First-principles data

## the gas-phase dissociation VO2Br⁻ → VOBr + O⁻
ωB97M-V//ωB97X-D3(BJ) results
remark: not checked against measurements; unsure, as CCSD(T) disagrees
reaction energy for dissociation at 0 K: 6.68 eV

## amorphous Si4O5N2, reaction Si-N + NH3 → Si-NH2 + H-N of one molecule with one Si-N bond, at one 1.71 Å bond picked as typical, with the attacked Si bonded to 4 N, and the leaving N to 3 Si at angles of 113° and 129° to the bond, at the transition state
r2SCAN+rVV10 results
remark: a learned potential made the glass; other bonds change too; the attacked bond doesn't fully break
Si–N distance for the scissile bond (attacked to departing atom): 1.81 angstrom
separation between the Si under attack and the incoming molecule's N: 2.42 angstrom
d(N_molecule–H_transferred): 1.69 angstrom
distance between the leaving-group nitrogen and the transferring hydrogen: 1.04 angstrom

## a free-standing (011) film of 8 cation layers cut from polar orthorhombic (Pca21) HfO2, polar axis c, with 3 NH3 taken up on each face per 37 Å² cell
PBEsol on r2SCAN+rVV10 geometries results
remark: not checked against measurements; includes the effect of the field from its faces' net charge; rough, as the bare film leaves this phase
[E(slab + n NH3) − E(bare slab) − n E(NH3)]/n: -0.724 eV

## the aqueous cleavage of the Si-N bond of Si(NH2)2-NH in the ring Si(NH2)2NH(SiH2NH)2 (a cluster model of silicon nitride) by HF with H3O⁺, 3 further explicit waters, etchant at 1 mol/L, its parts already together, associative path
ωB97M-V/SMD//B3LYP-D4 results
remark: this method missed its lab check; probably overstates the barrier, as another protonated group would leave first; another path, with a much lower barrier, may be taken instead; ωB97M-V's Si-N barriers are far below those from measured etch rates
gas-phase electronic energy term in the Gibbs free energy barrier ΔG‡ at 25 °C: 97.0 kJ mol⁻¹
ΔΔG‡_solv (continuum model, 25 °C): -63.6 kJ mol⁻¹
ΔZPE‡ at 25 °C: -12.8 kJ mol⁻¹
thermal correction to ΔH‡ at 25 °C (ZPE not included): -4.2 kJ mol⁻¹
−TΔS‡ at 25 °C: 9.1 kJ mol⁻¹

## an isolated pair of neutral S and Rb atoms, lowest electronic state found
scalar-relativistic r2SCAN results
energy of the highest occupied orbital at an internuclear distance of 0.2 Å: -4.88 eV
energy of the highest occupied orbital at an internuclear distance of 0.25 Å: -5.76 eV
energy of the highest occupied orbital at an internuclear distance of 0.3 Å: -6.27 eV
energy of the highest occupied orbital at an internuclear distance of 0.35 Å: -5.09 eV
energy of the highest occupied orbital at an internuclear distance of 0.4 Å: -4.11 eV
energy of the highest occupied orbital at an internuclear distance of 0.45 Å: -3.34 eV

## Ru(C2H5)Cp(CO)2 adsorbed on Ru(0001) precovered with 1.3 (Cp) per nm², 1.59 nm² cell
r2SCAN+rVV10//rev-vdW-DF2 results
remark: the same calculation in rev-vdW-DF2 missed its lab check on clean surfaces
adsorption energy ΔE_ads (exothermic negative): -3.23 eV
change in adsorption energy relative to the clean surface (positive = weaker binding): 0.08 eV

## gaseous RuCl2
ωB97M(2)//PBE0-D3(BJ) results
remark: spin-orbit coupling is treated only roughly
energy of the broken-symmetry triplet relative to the quintet: 81.5 kJ/mol

## WCl6(g) + 5/3 Si3H8(g) → WSi2(s) + 3 SiCl2(g) + 20/3 H2(g)
ωB97M(2) with measured sublimation enthalpies and rev-vdW-DF2's formation energy of the solid results
remark: the same calculation in ωB97M-V missed its lab check
enthalpy of reaction at 298 K: -1.74 eV

## CH3NCH* → CH3N* + CH* on the Si-terminated HfSi(210) surface (b < c < a)
optB88-vdW//rev-vdW-DF2 results
remark: not checked against measurements
reaction energy with each species adsorbed separately: -0.97 eV

## fluorinated (-111) facet of m-ZrO2 carrying 18.0 F per square nanometre, ligand transfer F* + Si(CH3)4 → CH3* + SiF(CH3)3, which hands CH3 to a top Zr atom (originally bonded to 5 F and 3 O), 1.33 nm² cell
transition-state theory on RPBE//r2SCAN+rVV10 results
remark: r2SCAN+rVV10 missed its lab check on barriers; a higher saddle may lie on the way; a lower path may exist; other bonds change too; the products lie above the transition state; the starting site has a lower form; the surface is metastable, as it has a lower form
log10 of the pseudo-first-order rate constant in s⁻¹ per free site, from the gas at 1 Torr and 150 °C: -34.5
log10 of the pseudo-first-order rate constant in s⁻¹ per free site, from the gas at 1 Torr and 250 °C: -27.8
log10 of the pseudo-first-order rate constant in s⁻¹ per free site, from the gas at 1 Torr and 350 °C: -23.3

## gas-phase ion-pair formation e⁻ + GaH2(NMe3) → GaH2⁻ + NMe3⁺ + e⁻
B2GP-PLYP-D3(BJ)//ωB97X-D3(BJ) results
remark: not checked against measurements
thermodynamic energy threshold E_thr at 0 K: 7.61 eV

## gaseous InMe3(py)⁻, doublet, anion of: trimethyl(pyridine)indium
ωB97X-D3(BJ) results
In partial atomic charge (Hirshfeld): 0.51 e
Hirshfeld charge q(CH3) of each methyl ligand: -0.32 e
Hirshfeld charge on the pyridine ligand: -0.57 e
Hirshfeld ρ_s(In): 0.01
Hirshfeld spin population per CH3 ligand: 0
Hirshfeld spin population on the pyridine ligand: 0.98

## wurtzite AlN with Mg on 16.7% of the cation sites and Ti on 16.7% of the cation sites, (0001) film at +2% biaxial strain, one quasi-random Al32Mg8Ti8N48 cell
r2SCAN results
remark: not checked against measurements
lattice constant a: 3.253 angstrom
c lattice parameter: 4.915 angstrom

## lanthanum-doped Hf0.5Zr0.5O2 in the polar Pca2_1 phase, La on 6.25% of cation sites with compensating V_O on 1.56% of O sites, (001) film at +3% biaxial strain, one quasi-random Hf15Zr15La2O63 cell, lowest unconstrained path found for polarization reversal in 32 formula units
r2SCAN+rVV10 results
remark: not checked against measurements
transition-state energy for polarization switching, relative to the initial polar state: 40.7 meV per formula unit

## InGaZnO4 (amorphous, low density, 5.24 g/cm³), O atom (bonded to 3 In and 1 Ga at 1.83 to 2.61 Å), defect-free, quenched sample 8
HSE06 on r2SCAN geometries results
remark: such values missed their lab check; a learned potential made the glass
nuclear quadrupole coupling constant C_Q of ¹⁷O: -2.80 MHz

## tetragonal niobium trialuminide (I4/mmm, No. 139), Mg(Nb) defect, D022 structure
r2SCAN + defect scattering theory results
remark: not checked against measurements; only the initial slope, as a whole at.% may add far less; may not be converged with the cell's size
isotropic average of the dilute-limit defect resistivity per at.%: 145 μΩ cm per at.%
residual resistivity increase per at.% of defects along [100], dilute limit: 166 μΩ cm per at.%
c-axis residual resistivity per atomic percent in the dilute limit: 104 μΩ cm per at.%

## initially bare Ge(100), with buckled dimers (p(2×2)), after adsorbing 4.7 F per nm², 1.28 nm² cell
r2SCAN+rVV10 results
remark: this method missed its lab check on level shifts
E_vac(modified) − E_vac(unmodified), each relative to the potential deep in the slab: 1.68 eV

## 2-atom W cluster on TiN(111) terminated by a complete NH layer at the positions of the next N layer, lowest form found, unreacted with the surface
r2SCAN+rVV10 results
remark: this method missed its lab check; rests on an intact structure that is metastable against reacting with the surface; an idealized termination
island binding energy per atom with respect to well-separated adatoms (> 0 if bound): 0.42 eV
energy to remove one atom from the cluster as an isolated adatom: 0.83 eV
E/atom above the bulk metal: 3.83 eV
binding energy per atom relative to free atoms (positive = bound): 4.52 eV

## uncovered (111) face of CoSi2 with a terminal silicon–cobalt–silicon trilayer, N atom (bonded to 2 C and Zr) of intact adsorbed Zr(NMe2)4, coverage 0.91 per nm²
RPBE ΔSCF on r2SCAN+rVV10 geometries results
remark: not checked against measurements; the hole is probably overscreened in this small cell
N 1s core-level shift (CLS) referenced to N bonded to 2 C and Zr in a free Zr(NMe2)4 molecule, with the adsorbate-free substrate's work function added: 0.34 eV

## SiH2Cl2 on NH2/H-terminated Si(100)-(2×1), one of each per dimer, with the NH2 groups all on one side of the dimer row, coverage 0.85 per nm², intact
HSE06-D3//r2SCAN+rVV10 results
remark: not checked against measurements; at best metastable, as a reacted form is lower in r2SCAN+rVV10
adsorbate binding energy E_b (more negative = stronger binding): -0.66 eV

## amorphous In-Zn oxide (In:Zn = 1:2), O atom (bonded to 2 In and 2 Zn; 2.77 Å from the defect) at interstitial H (charge -1; as H on metal; nearest metals In at 1.9 Å, In at 1.9 Å, In at 3.1 Å, Zn at 3.1 Å and Zn at 3.2 Å)
LAK on r2SCAN geometries results
remark: such values missed their lab check; a learned potential made the glass; usually not the lowest form at this charge
nuclear quadrupole coupling constant C_Q of ¹⁷O: 2.50 MHz

## amorphous Ga2O3, O atom (neighbours Ga at 1.84 Å (which has 4 O), Ga at 1.87 Å (4 O), Ga at 2.08 Å (5 O); 3.33 Å from the defect) at an O vacancy (charge +2; the missing O was bonded to 3 Ga; nearest metals Ga at 2.2 Å, Ga at 2.3 Å, Ga at 2.7 Å, Ga at 3.3 Å and Ga at 3.8 Å), 1 eV broadening, energy scale calibrated to ZnO's measured peak
r2SCAN with a full core hole results
remark: not checked against measurements; a learned potential made the glass
O K-edge absorption cross section at the 1st of 2 peaks: 1.31 Mb
σ_peak (O K-edge, 2nd of 2 peaks): 0.73 Mb

## SiF2 adsorbed on Si/Ti-terminated C54-TiSi2(131) (axes a < b < c)
detailed balance with unit sticking on RPBE//rev-vdW-DF2 results
remark: the same calculation in rev-vdW-DF2 missed its lab check on binding energies
log10(k_des/s⁻¹) at 200 °C: -3.0
log10(k_des/s⁻¹) at 300 °C: 0.5
log10(k_des/s⁻¹) at 400 °C: 2.9

## aqueous-phase scission of the yttrium–oxygen bond in Y(OH)F(H2O)-OY(OH)2(H2O) (a molecular model for Y2O3) by the HF2⁻ ion, 3 further explicit waters, etchant at 1 mol/L, a path on which the metal first binds the new group
LC-ωPBE-D3(BJ)/SMD//B3LYP-D4 results
remark: this method missed its lab check; includes the metal's uptake of water; the metal may hold too few waters; forms with a further bridge, which can be much lower, were left out
Gibbs free energy of the reactant complex relative to the separated reactants at 25 °C: -82.7 kJ mol⁻¹
Gibbs free energy of the first transition state (Y-F bond formation) relative to the separated reactants at 25 °C: -62.2 kJ mol⁻¹
G_rel of the 1st intermediate (intact bond, new metal-bound group other than H2O, T = 25 °C, referenced to separated reactants): -108.4 kJ mol⁻¹
G_rel(TS2) at 25 °C (Y–F bond making, isolated reactants = 0): -73.3 kJ mol⁻¹
Gibbs free energy of the second intermediate (bond intact, new non-water ligand on the metal) relative to the separated reactants at 25 °C: -120.9 kJ mol⁻¹
G_rel of the product complex (25 °C, reference: infinitely separated reactants): -86.1 kJ mol⁻¹

## elementary step AlH(CH3)2I* + TiI3* → Ti(CH3)I3* + AlH(CH3)I* on Al-terminated Al3Ti(110)
RPBE//rev-vdW-DF2 results
remark: this method puts whole depositions too far uphill; a bond is so stretched that an adsorbate may be little more than its pieces
reaction energy with each species adsorbed separately: -0.14 eV

## CH3C adsorbed on Rh(111) precovered with 6.0 CH3C per nm², 1.01 nm² cell
RPBE//rev-vdW-DF2 results
remark: the same calculation in rev-vdW-DF2 missed its lab check on clean surfaces
formation energy with CH4(g) and H2(g) as reference states: 2.18 eV
change in adsorption energy relative to the clean surface (positive = weaker binding): 0.63 eV

## the aqueous cleavage of the Si-Si bond of Si(SiH3)(SnH3)(OH)-SiH3 (a cluster model of SiGeSn) by F⁻, 3 further explicit waters, etchant at 1 mol/L, associative path
LC-ωPBE-D3(BJ)/SMD//B3LYP-D4 results
remark: this method missed its lab check
Gibbs free energy of the reactant complex relative to the separated reactants at 25 °C: 22.7 kJ mol⁻¹
Gibbs free energy of the first transition state (Si-F bond formation) relative to the separated reactants at 25 °C: 49.7 kJ mol⁻¹
G_rel of the 1st intermediate (adduct, T = 25 °C, referenced to separated reactants): 35.0 kJ mol⁻¹
ΔG_TS2 (Si-Si breaking, T = 25 °C, relative to the free reactants): 90.8 kJ mol⁻¹
free energy of intermediate 2, with the bond cleaved and a new group on the centre, relative to the isolated reactants at 25 °C: 79.3 kJ mol⁻¹
free energy of the third activated complex (H transfer) relative to the sum of the individual reactant free energies at 25 °C: 76.7 kJ mol⁻¹

## gaseous Zn(dmae)2, name: bis(2-dimethylaminoethoxo)zinc
r2SCAN-D4//ωB97X-D3(BJ) results
remark: not checked against measurements
VIE: 7.27 eV
adiabatic IE with rearrangement upon ionization: 7.05 eV

## freestanding (100)-oriented cubic fluorite CeO2 (Fm-3m) film 6 cation layers thick, with 3 H2O taken up on each face per 29 Å² cell
LDA on r2SCAN+rVV10 geometries results
remark: not checked against measurements
energy relative to the bulk cubic (fluorite, Fm-3m) phase and free H2O at 0 K: -219.8 meV per cation

## bare Mo(110), reaction Mo(CO)6 → Mo(CO)5* + CO* at a full inhibitor layer of 1-octanethiol (bound by OctSH → C8H17S* + ½ H2; 5.9 per nm²), less one molecule per cell,, 1.54 nm² cell, gas at 10 Pa
transition-state theory on rev-vdW-DF2//r2SCAN+rVV10 results
remark: not checked against measurements; from a constrained structure, not a true saddle; the reference layer relaxed to a lower form; the top may be a constrained point on the way into the layer; with estimated vibrations
common logarithm of the forward reaction rate coefficient (per second, from the adsorbed state) at 250 °C: -28.7

## tetragonal dimolybdenum nitride (I41/amd, No. 141), Cl randomly substituted for N, 3.1 per 100 lattice sites, or 9% of the N sites, atoms at rest, averaged over directions
PBEsol + Kubo-Greenwood results
remark: not checked against measurements; the perfect host distorts too; even the perfect host changes shape in PBEsol, so it may not keep this structure; not fully relaxed
residual (zero-temperature) resistivity: 92.1 μΩ cm
residual resistivity per unit defect concentration: 29 μΩ cm per % of sites

## alpha-cristobalite SiO2 (101) surface, single silanol coverage 4.9 /nm², reaction O-Hf(C5H5)(NMe2)2* + H → O-Hf(C5H5)(NMe2)* + HNMe2 (ligand's removal by a hydrogen atom; following O-H* + HfCp(NMe2)3 → O-Hf(C5H5)(NMe2)2* + HNMe2; the grafted Hf is bonded to one O of the surface), 1.63 nm² cell
rev-vdW-DF2//r2SCAN+rVV10 results
remark: not checked against measurements; other bonds change too
E_a,rev (from adsorbed products): 1.05 eV
ΔE‡_overall, largest rise from any state to a subsequent one, desorption step included: 1.04 eV